compound	space group	system	functional	result
nickel monotelluride	R3m	(11-20) slab, film 15.5 angstroms in thickness	DFT (r2SCAN)	density of states N(E) averaged over approximately EF ± 0.2 eV 0.487 states/eV per atom
Al2Se2S	P1	-	hybrid DFT (HSE06)	calculated Eg 2.8 eV
V4SiSb2	I4/mcm	(101) surface, 4.2 Å film	DFT (r2SCAN)	surface energy 1.4 J/m2
ordered Cd0.5Zn0.5S	Pmn21	(110) slab, film 6.8 angstroms in thickness	DFT (r2SCAN)	surface energy 0.4 J/m2